crystal  space group  system  method  work function [eV]
(112̄0) rhombohedral Ni1 Si4 Ti1 surface  R3̄m, no. 166  t_film = 7.3 Å  PBEsol  4.58
Mg3Sn  -  (0001) film, about 10 Å thick, with In for the outermost Mg  PBE  3.74
LaAu2  -  (110) film, about 8 Å thick, with Zn for the outermost Au  PBEsol  3.27
(1 1 0) monoclinic Ti1 W4 surface  C2/m, no. 12  t_film = 8.4 Å  PBEsol  4.46
(1 0 0) orthorhombic Co1 Fe3 Ni3 surface  Imm2, no. 44  t_film = 4.9 Å  PBEsol  4.38
MoP  P-6m2  (11-20) surface, 6.5 Å film  optB88-vdW  4.80
IrCoSi2  P21  (001) surface, 9.2 Å film  PBE  4.66
SbAs  -  (11-20) film, about 10 Å thick, with Sn for the outermost Sb  PBE  4.56